First-principles data

Compound & Symmetry & Functional & Remark & Highest Γ-point phonon frequency [cm^-1] \\
\hline
ordered In$_{0.2}$Ga$_{0.2}$Al$_{0.6}$As & Imm2 & GGA-PBEsol & without LO-TO splitting & 375 \\